Computed values

With PBEsol, we obtain for a neutral aluminum-on-phosphorus antisite (AlP) (site 1 of 5) in Al₂In₄NP₅ [Pm, no. 6] (supercell of 24 atoms) a calculated energy gap between occupied and unoccupied states of 0.000 eV.